1. MoONCl adsorbate on the mixed molybdenum/nitrogen termination of beta-Mo2N(001): rev-vdW-DF2 shortest bond from adsorbate Mo to surface Mo 2.54 Å, shortest bond from adsorbate N to surface Mo 2.07 Å, shortest bond from adsorbate O to surface Mo 2.03 Å, Mo-Cl bond length within the adsorbate 2.30 Å, Mo-N bond length within the adsorbate 1.83 Å, Mo-O bond length within the adsorbate 1.83 Å
2. gas-phase ion-pair formation e⁻ + InCl(NMe2)2 → In(NMe2)2⁺ + Cl⁻ + e⁻: PBE0-D3(BJ)//ωB97X-D3(BJ) (remark: not checked against measurements; a ground state's spin is unsure) thermochemical threshold energy at 0 K 6.82 eV
3. polar orthorhombic (Pca21) HfO2 with Sb on 18.8% of the cation sites and compensating vacancies on 4.69% of the O sites, stress-free, one quasi-random Hf26Sb6O61 cell, uniform polarization reversal with oxygen crossing the cation planes, through Pbcm: DFT (r2SCAN) (remark: not checked against measurements) switching barrier 194.5 meV per formula unit, energy of the reversed state relative to the start, with the dopants left in place 62.9 meV per formula unit, spontaneous polarization (half the charge switched along c) 76.2 μC/cm²
4. amorphous SiO2 surface with an OH density of 4.1 nm⁻², reaction O-H* + HfCl4 → O-HfCl3* + HCl at a full inhibitor layer of dichlorodimethylsilane (bound by SiMe2Cl2 + H* → SiC2H6Cl* + HCl; 2.8 per nm²), at a gas pressure of 10 Pa, in a 1.45 nm² simulation cell: transition-state theory on HSE06-D3(BJ)//r2SCAN+rVV10 (remark: not checked against measurements; one patch of a glass that a learned potential made; the slab has a lower form; with estimated vibrations) log10 of the net rate per site in s⁻¹, ignoring competing reactions (150 °C) -2.4, log10 of the net rate per site in s⁻¹, ignoring competing reactions (250 °C) -2.1, log10 of the net rate per site in s⁻¹, ignoring competing reactions (350 °C) -1.8
5. Fe-substituted polar orthorhombic HfO2 with Fe on 18.8% of cation sites and 4.69% of the O sites vacant to compensate it, zero pressure, one Hf26Fe6O61 SQS: HSE06 on r2SCAN+rVV10 geometries (remark: not checked against measurements) calculated band gap (counting any defect levels) 3.35 eV
6. amorphous In-Zn oxide (In:Zn = 5:1), In atom (bonded to 5 O; 2.97 Å from the defect) at interstitial H (charge +1; as a hydroxyl; nearest metals In at 2.6 Å, In at 2.7 Å, In at 2.7 Å, In at 2.8 Å and In at 3.0 Å): DFT (r2SCAN) (remark: such values missed their lab check, which had only other elements; a learned potential made the glass) quadrupole coupling C_Q of ¹¹⁵In 209 MHz, field-gradient asymmetry η 0.43
7. amorphous mixed oxide of indium, gallium and zinc in the atomic proportions 2:1:2, O atom (bonded to 2 In and 2 Zn; 2.80 Å from the defect) (the lower in coupling of 2 such) at an O vacancy (charge +2; the missing O was bonded to 1 Ga and 3 Zn; nearest metals Ga at 1.8 Å, Zn at 2.0 Å, Zn at 2.2 Å, Zn at 2.7 Å and In at 3.6 Å): LAK on r2SCAN geometries (remark: such values missed their lab check; a learned potential made the glass) quadrupole coupling C_Q of ¹⁷O 1.27 MHz
8. Re at the Σ11 (332)[1-10] symmetric tilt grain boundary in bcc Mo, substituting for Mo 3.8 Å from the boundary plane, one solute atom per 0.93 nm²: DFT (r2SCAN) (remark: this method missed its lab check) segregation energy from a substitutional site in bulk Mo (negative if bound) -0.07 eV
9. 2H-MoS2 (space group P63/mmc) with P replacing 2.08% of the S atoms (7.7×10²⁰ cm⁻³), layered bulk crystal, periodic neutral dopants, pristine r2SCAN+rVV10 cell, no SOC: TASK on r2SCAN+rVV10 geometries (remark: not checked against measurements) dopant scattering potential for holes (rms matrix element times cell volume, between states 0.66 Å⁻¹ apart and 0.62 eV from the band edge) 110 eV Å³
10. surface-bound SiBr2I on silicon-terminated Mo5Si3(110): rev-vdW-DF2 (remark: this method missed its lab check) formation energy (against HBr(g), SiH4(g), HI(g) and H2(g)) -3.80 eV
11. Si-O bond breaking by H3PO4(aq) plus H3O⁺(aq) in SiO2 modeled as a Si(OSiH3)2(OH)-OSiH3 cluster, explicit solvation by 3 extra waters, 1 molar etchant in preassociated form, associative channel: LC-ωPBE-D3(BJ)/SMD//B3LYP-D4 (remark: this method missed its lab check; the change with temperature is unreliable) log10 of the Eyring rate per bond in s⁻¹ (80 °C, 1 mol/L of preassociated etchant) 1.4, log10 of the Eyring rate per bond in s⁻¹ (160 °C, 1 mol/L of preassociated etchant) 1.4
12. gaseous Mg(OH)(OMe), name: hydroxo(methoxo)magnesium: ωB97M-V//ωB97X-D3(BJ) change in the cation's energy on relaxing from the neutral's geometry -0.38 eV
13. SrTiO3 (perovskite, 8 f.u. cell, 6 Sn in place of Ti), monodomain at 0 K and constant strain, one unstressed quasi-random configuration, SG P21, pseudocubic lattice parameters a ≤ b ≤ c: r2SCAN+rVV10 with PBEsol's Born charges and ε∞ (remark: this method missed its lab check; omits the quantum motion that keeps real SrTiO3 non-polar) mean static permittivity 23.0, static permittivity along a 23.0, static permittivity along b 23.5, static permittivity along c 22.5
14. (111) surface of silicon with every outermost atom terminated by a single hydrogen atom, etch step (*Si)3Si• + CH2F2(g) → (*Si)3SiF + CH2F(g) (the dangling bond taking F from CH2F2), computational cell spanning 1.15 nm² in the surface plane: rev-vdW-DF2//r2SCAN+rVV10 (remark: not checked against measurements) adsorption energy before reaction (negative if bound) -0.17 eV, reaction energy (from the separated reactants to the separated products) -0.50 eV, reaction energy (from the separated reactants to the adsorbed products, before desorption) -0.64 eV, desorption energy of the gaseous product 0.14 eV
15. atomic Hf adsorbed on Hf/N-terminated HfN(100), 1.03 nm² of surface per periodic cell: RPBE//rev-vdW-DF2 (remark: not checked against measurements; lies above a mixture of thinner and denser layers in rev-vdW-DF2; the program warned about an electronic state) mean formation energy per adsorbate (10.7 per nm², against Hf(s)) 0.27 eV
16. gas-phase ion-pair formation e⁻ + AsH2(NMe2) → AsH2⁻ + NMe2⁺ + e⁻: CCSD(T)//ωB97X-D3(BJ) (remark: not checked against measurements; a ground state's spin is unsure; the ion is taken intact, though it has a lower isomer) thermochemical threshold energy at 0 K 10.02 eV
17. dissociation of MgCl(NCO) into Mg(NCO) and Cl in the gas phase: ωB97M-V//ωB97X-D3(BJ) (remark: not checked against measurements) bond dissociation energy at 0 K 4.84 eV
18. *NH3 → *NH2 + *H on NH*-precovered Rh(111), 6.0 NH* nm⁻², 1.01 nm² of surface per periodic cell: RPBE//rev-vdW-DF2 activation barrier from the adsorbed reactant 1.29 eV, reverse activation barrier from the separately adsorbed products 0.91 eV, energy of the transition state relative to the gas-phase reactant 1.24 eV, energy of the transition state less that on the clean surface, both relative to the gas 0.31 eV
19. gas-phase reaction Sn(OtBu)4 + H2O → Sn(OH)(OtBu)3 + tBuOH: PBE0-D3(BJ) (remark: not checked against measurements) reaction enthalpy at 298 K 9.6 kJ/mol, reaction entropy at 298 K and 1 bar 57 J/(mol K)
20. Cl-loss channel forming Ga(NH2)2⁻ in DEA to gaseous GaCl(NH2)2: B2GP-PLYP-D3(BJ)//ωB97X-D3(BJ) (remark: not checked against measurements) thermochemical threshold energy at 0 K 3.14 eV
21. hydrogenated amorphous silicon carbonitride (a-SiCN:H, 21 at.% H, Si46N32C26H28 cell), reaction Si-C + HF → Si-F + H-C of one molecule with one Si-C bond, at one bond of length 2.03 Å chosen for a low saddle-point energy, nearest neighbours 2 N and 2 C for the attacked Si and 4 Si for the leaving C (at 112°, 121° and 131° relative to the bond): r2SCAN+rVV10 (remark: not checked against measurements; the glass is a bond-switching model; this glass's gap and easiest reactions may be those of defects) energy of the molecule beside the bond before it reacts (relative to the free gas and the empty glass) -0.14 eV
22. heavily P-doped 4H-SiC (P6_3mc) with 2.78% substitution on the C sublattice (1.3×10²¹ cm⁻³), neutral dopants periodically arranged on hexagonal sites (4 Si neighbors, symmetry 3m), undoped lattice constants from r2SCAN, SOC omitted: LAK on r2SCAN geometries (remark: the same calculation in HSE06 missed its lab check; another form is close in energy, and other methods may prefer it) optical effective mass along c (undoped host with as many electrons in rigid bands) 0.707 m_e, optical effective mass perpendicular to c (undoped host with as many electrons in rigid bands) 0.387 m_e
23. C54 TiSi2(001) under a thin melt-quenched Ta layer, layer of 26 atoms per nm², mean of 2 samples, 157 Å² surface cell, with a the shortest axis and c the longest: r2SCAN + Boltzmann transport (remark: this method missed its lab check on pure metals; a learned potential made the layer; the bare face reconstructs in this cell; so thin a layer can crystallize, which makes the result depend on the cell) diffuseness 1 - p of electron scattering (share of drift momentum lost, 0 if specular) 0.823, added resistivity times thickness per surface of a thick film (averaged over current directions) 13.52 μΩ cm nm, added resistivity times thickness per surface of a thick film (current along [100]) 15.04 μΩ cm nm, added resistivity times thickness per surface of a thick film (current along [010]) 11.99 μΩ cm nm
24. bare zinc-blende ZnS(110): HSE06 ΔSCF on r2SCAN+rVV10 geometries (remark: its lab check passed, but had no case like this; its calibration, in a metal, may not carry over) core-level Zn 2p3/2 binding energy (interior line, about 4 Å deep, from the vacuum level, calibrated to one measured line) 1027.37 eV
25. dissociative electron attachment to gas-phase RhBr yielding Br⁻ and Rh: CCSD(T)//ωB97X-D3(BJ) (remark: not checked against measurements; a ground state's spin is unsure; an atom's spin-orbit lowering may be too small) thermochemical threshold energy at 0 K -0.23 eV
26. gaseous SnF2(NH2)2, name: diamidodifluorotin: binary-encounter-Bethe (BEB) theory on Hartree-Fock orbitals with an ωB97M-V threshold (remark: not checked against measurements) electron-impact ionization rate coefficient (Maxwellian electrons, kT = 2 eV) 9.4e-17 m³/s, electron-impact ionization rate coefficient (Maxwellian electrons, kT = 3 eV) 9.6e-16 m³/s, electron-impact ionization rate coefficient (Maxwellian electrons, kT = 5 eV) 7.8e-15 m³/s, electron-impact ionization rate coefficient (Maxwellian electrons, kT = 10 eV) 5e-14 m³/s
27. CCHCHC adsorbed on Mo/Si-terminated tetragonal MoSi2(110): rev-vdW-DF2 net Bader charge on the adsorbate -3.33 e, work function change on adsorption (one adsorbate per 1.25 nm²) -0.14 eV, highest harmonic wavenumber of the adsorbate 3083 cm-1
28. In-site-doped InP (F-43m) with 6.1×10²⁰ Ge atoms per cm³ (3.12% of that sublattice), ordered neutral dopants, r2SCAN+rVV10 lattice parameters of the pristine host, spin-orbit coupling neglected: TASK on r2SCAN geometries (remark: not checked against measurements; its carriers are neither clearly free nor bound; the conduction band edge is ill-defined) shift on doping of the lowest level into which the conduction band edge splits (majority spin) -0.480 eV, spectral weight of the lowest level into which the conduction band edge splits (majority spin) 42 %, shift on doping of the second-lowest level into which the conduction band edge splits (majority spin) 0.179 eV, spectral weight of the second-lowest level into which the conduction band edge splits (majority spin) 55 %
29. MoC [P-6m2], interstitial aluminum atom: PBEsol on r2SCAN geometries (remark: not checked against measurements) solution energy (against bulk Al) 5.73 eV
30. gaseous Cu(hfac)(vtms), 10 Pa in 100 Pa of N2, hfac: hexafluoroacetylacetonate, vtms: vinyltrimethylsilane, SiC5H12: unimolecular rate theory on ωB97M(2)//PBE0-D3(BJ) (remark: the same calculation in ωB97M-V missed its lab check on main-group rates) log10 of an upper bound on the total one-step unimolecular decomposition rate in s⁻¹ (100 °C) -7.9, log10 of an upper bound on the total one-step unimolecular decomposition rate in s⁻¹ (200 °C) -2.0, log10 of an upper bound on the total one-step unimolecular decomposition rate in s⁻¹ (300 °C) 1.8, log10 of an upper bound on the total one-step unimolecular decomposition rate in s⁻¹ (400 °C) 4.5, temperature at which an upper bound on the total one-step unimolecular decomposition rate reaches 0.01 s⁻¹ 200 °C
31. β-SiC, interstitial nitrogen atom, in the energetically most favorable arrangement on its migration route: hybrid DFT (HSE06) (remark: not checked against measurements) lowest principal value of the elastic dipole (positive if it expands the crystal) (charge +1, Fermi level at the valence band top) 8.6 eV, middle principal value of the elastic dipole (positive if it expands the crystal) (charge +1, Fermi level at the valence band top) 12.2 eV, highest principal value of the elastic dipole (positive if it expands the crystal) (charge +1, Fermi level at the valence band top) 24.6 eV
32. gaseous SeO2Cl, name: chlorodioxoselenium: binary-encounter-Bethe (BEB) theory on Hartree-Fock orbitals with an ωB97M-V threshold (remark: not checked against measurements; its ionization threshold is unsure) total electron-impact ionization cross section at 12 eV 0.0583 Å², total electron-impact ionization cross section at 15 eV 0.527 Å², total electron-impact ionization cross section at 20 eV 2.09 Å², total electron-impact ionization cross section at 30 eV 4.74 Å², total electron-impact ionization cross section at 50 eV 7.28 Å², total electron-impact ionization cross section at 70 eV 8.07 Å²